Calculated properties

According to SevenNet-0+D3(BJ) (machine-learned potential), a nanosheet of Br1 Cu1 Te1 (Fddd) (1 layer) has a cleaving energy of 0.42 J/m^2.